Computed values

According to LDA, ScSi<sub>3</sub> in Pm-3m, No. 221 (lattice fixed to that of ScGa<sub>3</sub>) has a K<sub>0</sub> of 72 GPa. At the PET-OMAD-S (machine-learned potential) level, Sr<sub>3</sub>PSb in Pmm2, No. 25 shows a K<sub>0</sub> of 27 GPa. At the PBE level, InAl<sub>2</sub>Sb<sub>3</sub> in P3m1, No. 156 shows a K<sub>0</sub> of 45 GPa. At the Stillinger-Weber (force field) level, Hg<sub>3</sub>S<sub>2</sub>Se in Cm, No. 8 shows a K<sub>0</sub> of 62 GPa. At the PBE level, NiNbMo<sub>2</sub> in Fm-3m, No. 225 shows a K<sub>0</sub> of 209 GPa. At the SevenNet-0 (machine-learned potential) level, ordered Hf<sub>0.5</sub>Zr<sub>0.5</sub>N in P-6m2, No. 187 shows a K<sub>0</sub> of 257 GPa. At the PBEsol level, Cd<sub>6</sub>S<sub>2</sub>Se<sub>3</sub>Te in P31m, No. 157 shows a K<sub>0</sub> of 53 GPa. At the SevenNet-l3i5 (machine-learned potential) level, MgBa2TeO6 in Fm-3m shows a K<sub>0</sub> of 106 GPa. At the PBE+D3(BJ) level, hafnium(IV) sulfide in P-3m1, No. 164 (lattice fixed to that of HfSe<sub>2</sub>) shows a K<sub>0</sub> of 18 GPa. In experiments on unstrained HfS2 (P-3m1), the bulk modulus is 31.9 GPa. At the PBEsol level, Cu<sub>2</sub>ScGaO<sub>4</sub> in P-3m1, No. 164 (remark: doubtful) shows a K<sub>0</sub> of 154 GPa. At the EAM (force field) level, TaW in Pm-3m, No. 221 shows a K<sub>0</sub> of 243 GPa. According to PET-OMat-S (machine-learned potential), Ta<sub>3</sub>Mo<sub>3</sub>Si<sub>2</sub>C<sub>4</sub> in P3m1, No. 156 has a K<sub>0</sub> of 247 GPa. According to PET-OMat-S (machine-learned potential), Cs2LiBiI6 in P4/mmm has a K<sub>0</sub> of 11 GPa. At the r²SCAN level, ordered CdSe<sub>0.25</sub>Te<sub>0.75</sub> in P-4m2, No. 115 shows a K<sub>0</sub> of 43 GPa. According to PBEsol, CsCl-type AlRh has a K<sub>0</sub> of 213 GPa. At the SevenNet-0 (machine-learned potential) level, RbThCuS<sub>3</sub> in Cmcm, No. 63 shows a K<sub>0</sub> of 28 GPa. According to PBE, WFe<sub>2</sub>Al in Fm-3m, No. 225 (lattice fixed to that of NbFe<sub>2</sub>Al) has a K<sub>0</sub> of 213 GPa. At the MACE-MPA-0 (machine-learned potential) level, cubic calcium titanium trioxide shows a K<sub>0</sub> of 180 GPa. In the lab, CaTiO3 (Pnma) shows a bulk modulus of 176 GPa. At the PET-OMat-S (machine-learned potential) level, GaAlPN in Pmm2, No. 25 shows a K<sub>0</sub> of 111 GPa. At the r²SCAN level, CsCl-type ruthenium monosilicide shows a K<sub>0</sub> of 284 GPa. At the PET-OMAD-S+D3(BJ) (machine-learned potential) level, zinc-blende ZnS in F-43m, No. 216 shows a K<sub>0</sub> of 81 GPa. Experimentally, it has a bulk modulus of 77.6 GPa (zincblende). At the r²SCAN level, hexagonal tungsten silicide in P6<sub>4</sub>22, No. 181 shows a K<sub>0</sub> of 238 GPa. When WSi2 (I4/mmm) is measured, the bulk modulus is 222 GPa. According to Stillinger-Weber (force field), Cd5ZnS3Se3 in P3m1 has a K<sub>0</sub> of 61 GPa. At the PBE level, W in Im-3m shows a K<sub>0</sub> of 314 GPa. Experiment gives it a bulk modulus of 299 GPa (single crystal, from elastic constants). According to r²SCAN+D3(BJ), chalcopyrite lithium indium disulfide has a K<sub>0</sub> of 43 GPa. According to PET-OMat-S (machine-learned potential), Al<sub>3</sub>PAs<sub>2</sub> in Imm2, No. 44 has a K<sub>0</sub> of 72 GPa. According to PBE, wurtzite InP in P63mc has a K<sub>0</sub> of 59 GPa. As measured, InP (cubic, F-43m) has a bulk modulus of 71 GPa. According to PET-OMat-S (machine-learned potential), MgMnO2 in Cm has a K<sub>0</sub> of 107 GPa. At the PBE level, Sc2GaN3 in I4/mmm (on the lattice of Sc2InN3) shows a K<sub>0</sub> of 126 GPa. According to revPBE, ordered Ga<sub>0.5</sub>In<sub>0.5</sub>Sb in P3m1, No. 156 has a K<sub>0</sub> of 37 GPa. According to PET-MAD-S 1.6 (machine-learned potential), antiperovskite Sc<sub>3</sub>SnC has a K<sub>0</sub> of 95 GPa. At the PBEsol+D3 level, spinel zinc gallium oxide shows a K<sub>0</sub> of 195 GPa. Measurements on ZnGa2O4 (Fd-3m) find a bulk modulus of 233 GPa (spinel).